Ru(0001) on ZrO2(001) (tetragonal zirconia structure) by r2SCAN+rVV10 → interfacial distance 1.79 angstrom
aluminum(111)/corundum-type alumina(11−20) by r2SCAN+rVV10 → interfacial distance 1.79 angstrom
nickel(111)/lithium phosphate (110) by r2SCAN+rVV10 → interfacial distance 2.36 angstrom
osmium(0001)/rutile-type germanium dioxide (110) by r2SCAN+rVV10 → interfacial distance 2.01 angstrom